Simulation summary

| Crystal | Space group | Method | E_form [eV atom⁻¹] |
|---|---|---|---|
| Lu2ZnTiO6 | R-3, #148 | SevenNet-0 (machine-learned potential) | -3.0 |